Li2TeS3 (P21/c)
functional: PBEsol
V/N: 19.4 Å³ per atom